Simulation summary

When an In atom (with a share of the trapped electrons; neighbours O at 2.13, 2.14, 2.17 and 2.19 Å; nearest metal In at 2.72 Å; 1.77 Å from the defect) at an O vacancy (charge 0; the missing O was bonded to 3 In; nearest metals In at 1.8 Å, In at 2.0 Å, In at 2.5 Å, Zn at 3.4 Å and Ga at 3.5 Å) in amorphous multicomponent oxide with In, Ga and Zn cations in a mole ratio of 2:3:1 is calculated with r2SCAN ΔSCF (remark: not checked against measurements; a learned potential made the glass), the core-level In 3d binding-energy shift (relative to its element's mean in the defect-free film) is -0.10 eV.
We ran HSE06 ΔSCF on r2SCAN geometries on an In atom (with a share of the trapped electrons; neighbours O at 2.12, 2.14, 2.17 and 2.29 Å; nearest metal Ga at 2.66 Å; 1.8 Å from the defect) at an O vacancy (charge 0; the missing O was bonded to 1 In and 2 Ga; nearest metals Ga at 1.5 Å, In at 1.8 Å, Ga at 2.3 Å, Ga at 3.2 Å and Ga at 3.4 Å) in amorphous In-Ga-O with In:Ga = 1:5 (remark: not checked against measurements; a learned potential made the glass) and found that its core-level In 3d binding-energy shift (relative to its element's mean in the defect-free film) is -0.23 eV.
When a metal with a share of the trapped electrons at an O vacancy (charge 0) in amorphous multicomponent oxide with In, Ga and Zn cations in a mole ratio of 3:2:1 is calculated with HSE06 ΔSCF on r2SCAN geometries (remark: not checked against measurements; a learned potential made the glass; some sites may ionize in a larger cell; some sites aren't minima in HSE06; some sites include a lasting rearrangement of the glass), the core-level In 3d binding-energy shift (relative to its element's mean in the defect-free film, mean over 28 sites where that is In) is -0.46 eV, the core-level In 3d binding-energy shift (relative to its element's mean in the defect-free film, lowest of 28 sites where that is In) is -1.20 eV, the core-level In 3d binding-energy shift (relative to its element's mean in the defect-free film, highest of 28 sites where that is In) is 0.22 eV, the scatter (1σ) of the core-level In 3d binding-energy shift (over 28 sites where that is In) is 0.32 eV, the core-level In 3d binding-energy shift (relative to its element's mean in the defect-free film, mean over the 5 sites where it's bonded to 3 O) is -0.42 eV and the core-level In 3d binding-energy shift (relative to its element's mean in the defect-free film, mean over the 14 sites where it's bonded to 4 O) is -0.48 eV.
When an In atom (with a share of the trapped electrons; neighbours O at 2.16, 2.17, 2.22 and 2.34 Å; nearest metal Zn at 2.80 Å; 1.85 Å from the defect) at an O vacancy holding one H (charge -1; as H on metal; the missing O was bonded to 2 In and 2 Zn; nearest metals In at 1.9 Å, Zn at 2.1 Å, Zn at 2.1 Å, In at 2.2 Å and Zn at 3.5 Å) in amorphous In-Zn oxide (In:Zn = 1:2) is calculated with r2SCAN ΔSCF (remark: not checked against measurements; a learned potential made the glass; it may ionize in a larger cell; metals trap two of the electrons, and in HSE06 such forms are almost never as stable as charge +1; without the cell's charged background, about 0.2 eV higher per unit of positive charge), the core-level In 3d binding-energy shift (relative to its element's mean in the defect-free film) is -0.69 eV.
We ran PBEsol ΔSCF on HSE06 geometries on an In atom (bonded to 5 O at 2.03 to 2.20 Å; 4.3 Å from the defect's centre; 1.4 Å into the amorphous InGaZnO4 from the interface) at an O vacancy with added H (charge +3; 0.3 Å into the amorphous InGaZnO4 from the interface) in a stack of amorphous SiO2 on amorphous InGaZnO4 (model 2) (remark: atoms' shifts narrowly missed their lab check; one small model of the interface; includes a wider rearrangement of the stack; atoms move off their sites; the passivant doesn't stay bonded at the defect; a final state kept from drawing electrons into an empty level) and found that its core-level In 3d binding-energy shift (relative to the mean line inside the amorphous InGaZnO4 without the defect) is 1.00 eV, its initial-state part of the In 3d shift (relative to the mean line inside the amorphous InGaZnO4 without the defect) is 0.88 eV and its final-state (screening) part of the In 3d shift (relative to the mean line inside the amorphous InGaZnO4 without the defect) is 0.12 eV.
When an In atom (with a share of the trapped electrons; neighbours O at 2.06, 2.14 and 2.21 Å; nearest metal In at 2.94 Å; 1.52 Å from the defect) at an O vacancy with one H 2.8 Å away (charge -1; as H on metal; the missing O was bonded to 3 In; the metals nearest to the vacant site are In at 1.5 Å, In at 1.9 Å, In at 2.3 Å, In at 2.8 Å and In at 3.4 Å) in amorphous In-Zn-O with In:Zn = 5:1 is calculated with HSE06 ΔSCF on r2SCAN geometries (remark: not checked against measurements; a learned potential made the glass; metals trap two of the electrons, and in HSE06 such forms are almost never as stable as charge +1; without the cell's charged background, about 0.2 eV higher per unit of positive charge), the core-level In 3d binding-energy shift (relative to its element's mean in the defect-free film) is 0.15 eV.
When an In atom (neighbours O at 2.12, 2.19, 2.21, 2.22 and 2.41 Å; H at 1.85 Å; nearest metal In at 3.03 Å; 1.85 Å from the defect) at an O vacancy holding one H (charge -1; as H on metal; the missing O was bonded to 3 In and 1 Ga; nearest metals In at 2.1 Å, In at 2.2 Å, Ga at 2.5 Å, In at 2.7 Å and In at 3.6 Å) in amorphous In-Ga-O with In:Ga = 3:1 is calculated with HSE06 ΔSCF on r2SCAN geometries (remark: not checked against measurements; a learned potential made the glass; it may ionize in a larger cell; metals trap two of the electrons, and in HSE06 such forms are almost never as stable as charge +1; without the cell's charged background, about 0.2 eV higher per unit of positive charge), the core-level In 3d binding-energy shift (relative to its element's mean in the defect-free film) is 0.25 eV.
We ran HSE06 ΔSCF on r2SCAN geometries on an In atom (with a share of the trapped electrons; neighbours O at 2.06, 2.14, 2.21 and 2.24 Å; nearest metal Zn at 2.73 Å; 5.04 Å from the defect) at interstitial H (charge -1; as a hydroxyl; nearest metals Zn at 2.3 Å, Zn at 2.4 Å, Zn at 2.7 Å, In at 2.7 Å and In at 3.0 Å) in amorphous In-Zn-O with In:Zn = 2:1 (remark: not checked against measurements; a learned potential made the glass; it may ionize in a larger cell; metals trap two of the electrons, and in HSE06 such forms are almost never as stable as charge +1; without the cell's charged background, about 0.2 eV higher per unit of positive charge) and found that its core-level In 3d binding-energy shift (relative to its element's mean in the defect-free film) is -1.25 eV.